{"compound": "MoTe2(001) [P21/m]/BaPd(111) [Cmcm]", "method": "r2SCAN+rVV10", "work of separation [J/m²]": 0.98, "shortest distance across [Å]": 2.67, "contact potential [eV]": 2.17}
{"compound": "Zr5Al3C(10-11) [P63/mcm]/Se(10-10) [P3121]", "method": "r2SCAN+rVV10 with HSE06 band edges", "remark": "this method failed a lab check: a barrier's change between two metals on one substrate", "electron barrier [eV]": 1.20, "hole barrier [eV]": 0.38}